Calculated properties

At the MACE-MPA-0 (machine-learned potential) level, ScZr2In3 (Cmmm) (-3.6% (010) biaxial strain) shows a strain energy of 25.26 meV/atom and an average in-plane stress (tensile positive) of -5.356 GPa.
At the hybrid DFT (HSE06) level, ScRh4In3 (R-3m) (+6.75% shear strain between [1-100] and [0001]) shows a strain energy of 17.20 meV/atom and a τ_shear of 5.016 GPa.
According to rev-vdW-DF2, HfSe3 (P2_1/m) ([100] axis strained by +2%, remaining dimensions unchanged) has a strain energy of 2.625 meV/atom and a uniaxial tensile stress (negative in compression) of 1.847 GPa.
At the PET-MAD-S 1.6 (machine-learned potential) level, V2Sn (I4/mmm) (+1.5% (001) biaxial strain) shows a strain energy of 5.231 meV/atom and an average in-plane stress (tensile positive) of 3.429 GPa.
At the DFT (r2SCAN) level, Cu5Ge (C2/m) (-3.6% (100) biaxial strain) (remark: doubtful) shows a strain energy of 25.81 meV/atom.
According to MACE-MPA-0+D3(BJ) (machine-learned potential), AlGa3Te3Se (Cm) (+1% (001) biaxial strain) has a strain energy of 1.524 meV/atom and an average in-plane stress (tensile positive) of 0.867 GPa.
According to PET-OMAD-S (machine-learned potential), SnSi4C (Imm2) (-2.4% (001) biaxial strain) has a strain energy of 9.672 meV/atom and an average in-plane stress (tensile positive) of -3.654 GPa.
According to PET-OMat-S (machine-learned potential), Mn2RuAuSb2 (P-4m2) (+2% uniaxial strain along [110]) has a strain energy of 1.624 meV/atom and a uniaxial tensile stress (negative in compression) of 1.279 GPa.
At the PET-OMat-S (machine-learned potential) level, TaVAl6 (Cmmm) (+1% biaxial strain in the (010) plane) shows a strain energy of 2.875 meV/atom and an average in-plane stress (tensile positive) of 2.902 GPa.
At the PET-OMAD-S (machine-learned potential) level, HfZrTiRuN4 (P2/m) (under biaxial strain of +4.5% in the (001) plane, other dimensions fixed) shows a strain energy of 69.62 meV/atom and an average in-plane stress (tensile positive) of 21.78 GPa.
At the vdW-DF2 level, Pb3CdSSe3 (P4mm) (-1% (001) biaxial strain) shows a strain energy of 2.185 meV/atom and an average in-plane stress (tensile positive) of -1.105 GPa.
At the hybrid DFT (HSE06) level, Y3Cu4Ge4 (Immm) (under uniaxial strain of +3% in the [001] direction) shows a strain energy of 8.845 meV/atom and a uniaxial tensile stress (negative in compression) of 5.226 GPa.